{"formula": "a free-standing (100) film of 8 cation layers cut from tetragonal (P42/nmc) ZrO2", "case": "indexed on a 3.6 × 3.6 × 5.2 Å cell, in-plane lattice relaxed, with areas as cut, bare", "xc": "r2SCAN on r2SCAN+rVV10 geometries", "remark": "not checked against measurements", "total energy of the corresponding bulk phase relative to the bulk m-phase (P21/c) [meV per cation]": 79.8}
{"formula": "free-standing Hf0.5Zr0.5O2 slab (parent phase: polar orthorhombic Pca21, orientation: (100), cation layers: 8)", "case": "polar c axis, alternating Hf and Zr planes, relaxed in-plane lattice parameters, as-cut areas used, clean surfaces labeled by the as-cut polarization", "xc": "r2SCAN on r2SCAN+rVV10 geometries", "remark": "not checked against measurements", "total energy of the corresponding bulk phase relative to the bulk m-phase (P21/c) [meV per cation]": 54.6}